formula	case	method	remark	log10 of the rate constant in s⁻¹ from the adsorbed state at 300 °C	log10 of the rate constant in s⁻¹ from the adsorbed state at 400 °C
SiO₂(101) surface (α-cristobalite) bearing 4.9 OH/nm² as single silanols	reaction O-Fe(C5H5)* + HCOOH → O-Fe(O2CH)* + CpH (co-reactant's ligand exchange; following O-H* + FeCp2 → O-Fe(C5H5)* + CpH; the grafted Fe is bonded to one O and one OH of the surface), surface supercell of 1.63 nm²	transition-state theory on ωB97M-V//r2SCAN+rVV10	r2SCAN+rVV10 missed its lab check on barriers	7.7	8.5